First-principles data

Formula & Symmetry & Theory & Remark & Magnetic moment [μB/atom] \\
\hline
BaMgNi3O8 & R-3m & r2SCAN+U & - & 0.00 \\
NiGe(OH)6 & R-3 & r2SCAN+U & the magnetic order is undecided & 0.00 \\
Cd2Zn5Cl12 & P1 & r2SCAN+rVV10 & - & 0.00 \\
KNaTe & Pnma & r2SCAN+rVV10 & - & 0.00 \\
Chevrel Mo3Se4 & - & r2SCAN+rVV10 & - & 0.00 \\
Ba2CaCrO6 & Fm-3m & r2SCAN+U & - & 0.00 \\
Mn3Nb8O16 & Pmna & DFT (r2SCAN) & - & 0.00 \\
TiInB & Cm & DFT (r2SCAN) & - & 0.00 \\
Mn4CoPb2 & I4/mcm & DFT (r2SCAN) & - & 2.43 \\
TlBi23Al8O48 & P1 & r2SCANh & - & 0.00 \\
GaAlSb2 & Pmn21 & r2SCAN+rVV10 & - & 0.00 \\
zinc hydroxyfluoride (Zn(OH)F) & Pnma & DFT (r2SCAN) & - & 0.00 \\
ordered Zr0.5Ti1.5C & P-3m1 & DFT (r2SCAN) & the magnetic order is undecided & 0.07 \\
V2Cd2C & P-3m1 & DFT (r2SCAN) & the magnetic order is undecided & 0.06 \\
CeMgZr3N6 & R3m & DFT (r2SCAN) & - & 0.00 \\
Ni29Al5P5 & P4mm & DFT (r2SCAN) & the magnetic order is undecided & 0.08 \\
Hf2Mo3C5 & P6_3/mmc & DFT (r2SCAN) & - & 0.00 \\
TiB3O6 & Pnma & DFT (r2SCAN) & - & 0.00 \\
Li4DyAl8 & I4/mmm & DFT (r2SCAN) & 4f moments left out & 0.00 \\
Ni3Cu2Be4Bi & P4/nmm & DFT (r2SCAN) & - & 0.02 \\
SrPtSb & P-6m2 & r2SCAN+rVV10 & - & 0.00 \\
Mg3Be8Al6Si2N16 & P-3m1 & DFT (r2SCAN) & - & 0.00 \\
ZnAl6As4S4 & I-4m2 & r2SCAN+rVV10 & - & 0.00 \\
LaFe8Sc15S32 & R-3m & DFT (r2SCAN) & the magnetic order is undecided & 0.00 \\